| Compound | Symmetry | Case | Method | Remark | Isotropic part of the ¹¹⁵In hyperfine interaction [MHz] | b(¹¹⁵In) (A∥ = a + 2b) [MHz] |
|---|---|---|---|---|---|---|
| zinc-blende InP | F-43m | Si on In's site next to a vacancy of In, charge -1, spin 1/2, about C1 symmetry, nucleus: In with 4 P at 2.55 to 2.57 Å, 2.56 Å from the atom with the most spin | HSE06 | the isotropic part lacks core polarization | -93.6 | -2.19 |
| bixbyite indium sesquioxide | - | magnesium incorporated on the indium sublattice adjacent to nitrogen incorporated on the oxygen sublattice, charge +2, spin 1, on the In site with 6 O at a mean 2.19 Å, about C1 symmetry, nucleus: In with 5 O at 2.07 to 2.19 Å, 3.07 Å from the atom with the most spin | HSE06 | the isotropic part lacks core polarization | -9.76 | 0.58 |